Computed values

r²SCAN+rVV10 predicts that the band of the O-H stretch of weakly hydrogen-bonded OH bonded to Si (one mode per cell) at the reacting site before the step Y-O-H* + HfCl4 → Y-O-HfCl3* + HCl (earlier: YCp3 binds at O-H and loses Cp as CpH, then H2O replaces the grafted group's Cp with OH, releasing CpH (twice)) on hydroxylated α-cristobalite SiO$_2$(101) (single silanols, 4.9 OH/nm²) (supercell cross-section 1.6 nm²) (remark: one OH had gained or lost an atom beforehand, which the equation doesn't show; noisy force constants) has a longitudinal Cartesian force constant between the bonded atoms of 46.8 eV/Å².